Calculated properties

PBE gives ZrTi3Ge4Si4 (C2) (-1% uniaxial strain along [001]) a D(E) averaged from about 0.4 eV below to about 0.4 eV above E_F of 0.363 states/eV per atom, an E_strain of 1.337 meV/atom and a uniaxial tensile stress (negative in compression) of -2.925 GPa.
r2SCAN predicts that Mo₂ReS₈W (Pmm2, #25) (+2.4% axial strain along [010] at fixed cross-section) has a D(E) averaged from about 0.4 eV below to about 0.4 eV above E_F of 0.224 states/eV per atom.
r2SCAN predicts that ReTe2 (Pnma) has a D(E) averaged from about 0.4 eV below to about 0.4 eV above E_F of 0.516 states/eV per atom.
PBE predicts that Fe₃Mo₅Zr₄ (C2/m, #12) (+1% uniaxial deformation along [010]) has a D(E) averaged from about 0.4 eV below to about 0.4 eV above E_F of 0.963 states/eV per atom, a spin polarization around the Fermi energy of 7.20 %, a maximum spin magnetic moment on a single atom of 1.714 Bohr magnetons, an E_strain of 0.851 meV/atom and a uniaxial tensile stress (negative in compression) of 1.666 GPa.
PBEsol gives Ge₁₁Pb (P3m1, #156) a D(E) averaged from about 0.4 eV below to about 0.4 eV above E_F of 0.131 states/eV per atom.
MS2 predicts that AuGaSTe (Aem2, #39) has a D(E) averaged from about 0.4 eV below to about 0.4 eV above E_F of 0.117 states/eV per atom.
PBEsol predicts that Ag3CuNi2Sn2 (Pm) (+2% biaxial strain in the (001) plane) has a D(E) averaged from about 0.4 eV below to about 0.4 eV above E_F of 0.433 states/eV per atom, an E_strain of 5.258 meV/atom and a mean in-plane normal stress in the tension-positive convention of 2.574 GPa.
rev-vdW-DF2 predicts that C₄Ge₄Si₇Sn (P3m1, #156) has a D(E) averaged from about 0.4 eV below to about 0.4 eV above E_F of 0.261 states/eV per atom.
r2SCAN+rVV10 gives Mo₂Se₈TaW (Cm, #8) (+2.25% axial strain along [001] at fixed cross-section) (remark: doubtful) a D(E) averaged from about 0.4 eV below to about 0.4 eV above E_F of 0.250 states/eV per atom.
rev-vdW-DF2 gives Ge₃W₅ (P6₃/mcm, #193) (+2.25% (0001) biaxial strain, out-of-plane dimension fixed) a D(E) averaged from about 0.4 eV below to about 0.4 eV above E_F of 0.730 states/eV per atom.
revTPSS gives Cu₅In₃O₄ (C2/m, #12) a D(E) averaged from about 0.4 eV below to about 0.4 eV above E_F of 0.212 states/eV per atom.
PBEsol gives ZrWGe2 (Pmmn) (on the lattice of ZrTiGe2) a D(E) averaged from about 0.4 eV below to about 0.4 eV above E_F of 0.666 states/eV per atom.
LDA gives NbWCr2N2 (P4/nmm) (+1.5% biaxial strain in the (100) plane) a D(E) averaged from about 0.4 eV below to about 0.4 eV above E_F of 0.458 states/eV per atom, an E_strain of 8.245 meV/atom and a mean in-plane normal stress in the tension-positive convention of 8.338 GPa.
PBE predicts that Cr3P (I-4) (+1% biaxial strain in the (001) plane) (remark: doubtful: the average over energy may be far from the value at the Fermi level itself, and can even change the other way) has a D(E) averaged from about 0.4 eV below to about 0.4 eV above E_F of 1.007 states/eV per atom.
BLYP gives C₉Si₃Sn₄ (P3m1, #156) a D(E) averaged from about 0.4 eV below to about 0.4 eV above E_F of 0.158 states/eV per atom.
r2SCAN+rVV10 predicts that HfS₈Ta₂Zr (P2/m, #10) (-3% uniaxial deformation along [010]) has a D(E) averaged from about 0.4 eV below to about 0.4 eV above E_F of 0.312 states/eV per atom.